DFT results

Calculations on mercury on the aluminum site (HgAl) in Ir7Al (No. 225) (1/4 substitution) with HSE yield a density of states within about 0.4 eV of the Fermi level of 0.516 states/eV per atom. Calculations on neutral antisite indium on the tin sublattice (InSn) in Rh6In3B2Sn2 (No. 189) (26 atoms per supercell) with LDA yield a density of states within about 0.4 eV of the Fermi level of 0.395 states/eV per atom. With HISS, we obtain for CaNi5 (No. 191) a density of states within about 0.4 eV of the Fermi level of 0.321 states/eV per atom, a spin polarisation near the Fermi level of -32.31 % and a largest spin moment on one atom of 0.909 μB. With HSE, we obtain for neutral antisite aluminum on the cobalt sublattice (AlCo) in ScCo4Al8 (No. 139) (26 atoms per supercell) a density of states within about 0.4 eV of the Fermi level of 0.313 states/eV per atom. Calculations on Heusler TiCu2In with r²SCAN yield a density of states within about 0.4 eV of the Fermi level of 0.471 states/eV per atom. With BLYP, we obtain for CaAuIn (Pnma) a density of states within about 0.4 eV of the Fermi level of 0.478 states/eV per atom. Calculations on a neutral nickel monovacancy (VNi) (5-fold site) in Y2Ni3ZnGa4 (No. 115) (30 atoms per supercell) with r²SCAN yield a density of states within about 0.4 eV of the Fermi level of 0.583 states/eV per atom. With LDA, we obtain for indium on the zinc site (InZn) in HfCuZn (No. 157) (1/9 substitution) a density of states within about 0.4 eV of the Fermi level of 0.606 states/eV per atom. Calculations on La2AgCu (No. 31) with GGA-PBEsol yield a density of states within about 0.4 eV of the Fermi level of 0.968 states/eV per atom. Calculations on Au6CuIn3 (No. 148) with r2SCAN+SOC yield a density of states within about 0.4 eV of the Fermi level of 0.302 states/eV per atom. With mBEEF, we obtain for platinum on the aluminum site (PtAl) (next to 6 Al and 8 Ru) in Ru2Al3 (No. 139) (16.7% Pt substitution) a density of states within about 0.4 eV of the Fermi level of 0.389 states/eV per atom. With rMS-RPBEl, we obtain for Nb4CuSi (P4/mcc) a density of states within about 0.4 eV of the Fermi level of 0.869 states/eV per atom.